First-principles data

Task: estimate the r2SCAN+rVV10 result for the reaction [C6H6N]* + Si(NCO)4 → NCO* + [C6H6N]Si(NCO)3 at a full inhibitor layer of aniline (bound by aniline → C6H6N* + ½ H2; 5.4 per nm²), less one molecule per cell, on bare Cu(111) surface (1.48 nm² surface unit cell) (remark: not checked against measurements).
Answer: reaction energy (from the separated reactants to the adsorbed products) -0.84 eV and reaction energy (from the separated reactants to the separated products) -0.18 eV

Task: estimate the rev-vdW-DF2//r2SCAN+rVV10 result for the reaction Hf(NEtMe)4 → C12H31HfN4* + H* (by C-H scission; Hf(NEtMe)4 = tetrakis(ethylmethylamido)hafnium) on Ru(0001), with a full layer of H in fcc hollows (1.01 nm² cell) (remark: not checked against measurements).
Answer: reaction energy (from the separated reactants to the adsorbed products, with the surface annealed) -0.54 eV

Q: What does optB88-vdW//r2SCAN+rVV10 give for the reaction O-H* + MoCl5 → O-MoCl4* + HCl at a full inhibitor layer of trimethoxy(propyl)silane (bound by Si(nPr)(OMe)3 + H* → SiC5H13O2* + CH4O; 2.5 per nm²) on amorphous HfO2 with 6.7 OH per nm² (1.19 nm² cell) (remark: not checked against measurements; from a constrained structure, not a true saddle; one patch of a glass that a learned potential made; the true top may be higher)?
A: The transition-state energy (relative to the separated reactants) is 1.10 eV, the activation barrier (from the adsorbed state) is 1.93 eV and the shift of the transition-state energy by the inhibitor (inhibited less uninhibited surface, each at its best site) is 2.99 eV.

Q: What does transition-state theory on rev-vdW-DF2//r2SCAN+rVV10 give for tricarbonyl(trimethylenemethane)ruthenium adsorbed on a full inhibitor layer of 1,2-ethanedithiol (bound by ethanedithiol → C2H5S2* + ½ H2; 3.4 per nm²) on clean TiN(100) (lateral cell area 1.78 nm², under 10 Pa of gas) (remark: not checked against measurements; its electronic state is in doubt; the reference layer relaxed to a lower form; with estimated vibrations)?
A: The log10 of the equilibrium fractional coverage by the intact molecule, ignoring reactions (250 °C) is -10.9.

Q: What does transition-state theory on optB88-vdW//r2SCAN+rVV10 give for tetrakis(dimethylamido)molybdenum adsorbed on a full inhibitor layer of butanethiol (bound by BuSH → C4H9S* + ½ H2; 6.1 per nm²) on bare W(110) surface (lateral cell area 1.48 nm², under 10 Pa of gas) (remark: not checked against measurements; with estimated vibrations)?
A: The log10 of the equilibrium fractional coverage by the intact molecule, ignoring reactions (250 °C) is -9.6.

Q: What does transition-state theory on ωB97M-V//r2SCAN+rVV10 give for bis(ethylcyclopentadienyl)ruthenium adsorbed on a full inhibitor layer of (dimethylamino)dimethyl(octyl)silane (bound by SiMe2(nOct)(NMe2) + H* → SiC10H23* + C2H7N; 2.8 per nm²), less one molecule per cell, on amorphous SiO₂ with 4.1 OH per 100 Å² of surface (lateral cell area 1.45 nm², under 10 Pa of gas) (remark: not checked against measurements; a better pose may have been missed; one patch of a glass that a learned potential made; the reference layer relaxed to a lower form; the slab has a lower form; with estimated vibrations)?
A: The log10 of the equilibrium fractional coverage by the intact molecule, ignoring reactions (250 °C) is -5.7.